DFT results

| Crystal | Symmetry | Method | Remark | net spin moment [Bohr magnetons per atom] |
|---|---|---|---|---|
| hexagonal TiCuSn | P63mc | PBE | - | 0.00 |
| tetragonal CrReO4 | I41md | r²SCAN+U | the magnetic order is undecided | 0.17 |
| triclinic PdSiBr7 | P-1 | r²SCAN+rVV10 | - | 0.00 |
| tetragonal LiTlCoS2 | I-4m2 | r2SCAN | - | 0.00 |
| tetragonal CsBaAs | P4/nmm | r2SCAN | - | 0.00 |
| Li3IrO4 | P-1 | PBE | - | 0.00 |
| tetragonal RbMn2NTe | I4mm | r2SCAN | - | 0.00 |
| cubic PrMgZn2 | Fm-3m | r2SCAN | 4f moments left out | 0.00 |
| tetragonal CsMn2CuSb2 | I4mm | r²SCAN+rVV10 | - | 0.00 |
| orthorhombic CoO2 | Pnnm | r²SCAN+U+rVV10 | - | 0.33 |
| CoNiB2 | Pmn21 | r2SCAN | - | 0.00 |
| cubic CoBe4Ga | F-43m | r2SCAN | - | 0.00 |